| formula | symmetry | case | theory | computed band gap [eV] | observed |
|---|---|---|---|---|---|
| soda niter (sodium nitrate) | - | - | HSE06@PBE | 5.11 | - |
| NaTaS3 | Cc | at 2 GPa | optB88-vdW | 0.25 | - |
| RuPdGe₂ | Pmn2₁, no. 31 | (100) in-plane biaxial strain of +1.5% | RPBE | 0.00 | - |
| ordered Sn₀.₂Si₀.₈C | R3m, no. 160 | - | revPBE | 1.13 | - |
| rhombohedral antimony | R-3m, no. 166 | (0001) in-plane biaxial strain of -1.5%, no out-of-plane cell relaxation | PBEsol | 0.00 | unstrained Sb (amorphous): band gap 0.1 eV |
| MgZnO2 | Cmmm | - | HSE06@PBE | 3.87 | Mg0.5Zn0.5O (alloy): band gap 4.5 eV (film, metastable solid solution) |
| Sb2Ga2PAs3 | Pm | - | HSE06@PBE | 1.20 | - |
| CuAu-ordered copper indium diselenide | - | uniaxial [001] strain of +3%, laterally clamped | HSE06 | 0.52 | unstrained CuInSe2 (phase not stated): band gap 1.05 eV (single crystal, 4.2 K, free-exciton line plus 7.5 meV binding energy, photoluminescence) |
| ordered K₀.₆Na₀.₄Cl | Immm, no. 71 | - | HSE06@PBE | 6.41 | - |
| Sr₃HfSn₂O₉ | P4/mmm, no. 123 | - | PBEsol | 1.55 | - |
| LiLaHfTiO₆ | F-43m, no. 216 | - | HSE06 | 3.86 | - |
| SnSb₇ | R3m, no. 160 | ε_[11-20] = +1%, uniaxial | SCAN | 0.00 | - |
| MnCoPd₂ | Pmmm, no. 47 | using the MnCoNi₂ cell parameters | LDA | 0.00 | - |
| tungsten dioxide (WO₂) | - | sheet | rev-vdW-DF2 | 1.43 | - |
| CaF2 | Fm-3m | - | GW (G₀W₀@PBE) | 10.64 | band gap 12.0 eV (approximate value) |
| TaNbCN | Imm2, no. 44 | - | LDA | 0.00 | - |
| InGa3Al2N6 | P3m1 | +2.25% biaxial strain in the (0001) plane | PBE0@PBE | 2.86 | - |
| BaSrHf₂O₆ | I-42m, no. 121 | (110) in-plane biaxial strain of +1% | PBE | 3.89 | - |
| InAlSb2 | R3m | -3% uniaxial strain along [0001], other dimensions held | PBE | 0.45 | - |
| ordered WSe₀.₅S₁.₅ | - | sheet | HSE06@PBE | 2.41 | - |
| hexagonal Ni₂In | - | under an applied pressure of 6 GPa | LDA (VWN) | 0.00 | - |
| wurtzite GaN | P63mc | - | GW (G₀W₀@PBE) | 3.13 | band gap 3.4 eV (bulk) |
| WReSnSe₆ | Cm, no. 8 | (001) in-plane biaxial strain of -2% | LDA | 0.00 | - |
| SrSnO₂S | P4/mmm, no. 123 | under an applied pressure of 3 GPa | TPSS | 0.00 | - |